r2SCAN+U shifted to the HSE06 gap run on Mn2O5Sm in Pbam, orthorhombic finished: static index of refraction (electronic only) = 2.26, electronic dielectric constant = 5.09, refractive index n (λ = 589 nm) = 2.35, optical anisotropy Δn in the long-wavelength limit = 0.163, 589 nm birefringence = 0.179, Vd = 16
r2SCAN+U shifted to the HSE06 gap run on F6FeKPd in P312, trigonal finished: RI at 589 nm (polarization ⊥ c) = 1.56, nc(589 nm) = 1.48
r2SCAN run on La2Pt in C2/m, monoclinic finished: mean La Bader volume = 30.1 Å3, mean Pt Bader volume = 32.2 Å3
r2SCAN+rVV10 run on As3La2Y in I4/mmm, tetragonal finished: solar absorptance at zero transmittance = 64 %, visible light transmission (VLT) through a 10 nm film = 45 %, spectral width of the hyperbolic regime = 0.00 eV, average interband contribution to Im(ε) in the 800–2500 nm range = 8.9
r2SCAN+rVV10 run on C34H20CaO8 in P-1, triclinic finished: second-order elastic constant C44 = 17.3 GPa, second-order elastic constant C55 = 22.8 GPa, second-order elastic constant C66 = 7.3 GPa, second-order elastic constant C14 = -7.0 GPa, second-order elastic constant C15 = 15.0 GPa, second-order elastic constant C16 = -3.0 GPa
r2SCAN run on Ca2Mg3Cu2Ga in Cm finished: C_abs/V of a small sphere in water (400–700 nm) = 21 μm²/μm³, C_abs/V of a small sphere in water (700–1350 nm) = 4.0 μm²/μm³
r2SCAN run on Au3GePd12 in P4/mmm, tetragonal (remark: metallic, and in good metals electrons carry most of the heat) finished: Pugh's ductility index (B/G) = 4.50, longitudinal wave speed cL = 4.17 km s⁻¹, transverse elastic wave velocity vt = 1.73 km s⁻¹, average sound speed v_avg = 1.96 km s⁻¹, characteristic Debye temperature Θ = 234 K, κph,min = 0.69 W/(m K)
r2SCAN run on HfP4Sr2Zr in P2/m, monoclinic finished: theoretical band gap in the presence of spin-orbit coupling = 0.00 eV